Calculated properties

crystal  case  functional  remark  result
amorphous Ga$_2$O$_3$  O atom (bonded to 3 Ga; 3.90 Å from the defect) at interstitial H (charge -1; as H on metal; nearest metals Ga at 1.5 Å, Ga at 1.9 Å, Ga at 2.9 Å, Ga at 3.2 Å and Ga at 3.3 Å)  r²SCAN  such values missed their lab check; a learned potential made the glass; usually not the lowest form at this charge  quadrupole coupling C_Q of ¹⁷O 4.52 MHz; field-gradient asymmetry η 0.70
Rh on Zr's site in amorphous Ru50Zr50  mean over sites  RPBE on r²SCAN geometries  the same calculation in r2SCAN missed its lab check; a learned potential made the glass; some hops end in hardly any well; only 1 site gave a value; sites were chosen for an easy hop of the host's atom  activation energy of the vacancy hop relative to Zr's own (barrier difference less binding) 0.09 eV
[In(C$_4$H$_5$NO$_4$)(H$_2$O)$_3$]⁺ dissolved in water  octahedral, singlet, ligand bound by 1 amine N and 2 carboxyl O; ligand, in any protonation state: L-aspartate  B3LYP-D4/C-PCM with 12 explicit outer waters  -  mean bond length from In to the ligand's carboxyl O 2.203 Å; mean bond length from In to the ligand's amine N 2.231 Å; mean bond length from In to water 2.193 Å; number of hydrogen bonds donated to the outer waters 8; number of hydrogen bonds accepted from the outer waters 4
c-silicon  C$_{\mathrm{Si}}$-C$_{\mathrm{i}}$ pair, charge -1, spin 1/2, about C2v symmetry, nucleus: Si with 1 C at 1.85 Å and 3 Si at 2.34 to 2.43 Å, 2.77 Å from the atom with the most spin, mean of 2 alike  PBEsol on HSE06 geometries  -  net spin on the atom (in its Voronoi cell) 0.037 electrons